Simulation summary

Rb2PbZnF6 (space group #225), at the lattice parameters of Rb2CdZnF6 by DD-RSH-CAM -> theoretical energy gap 7.56 eV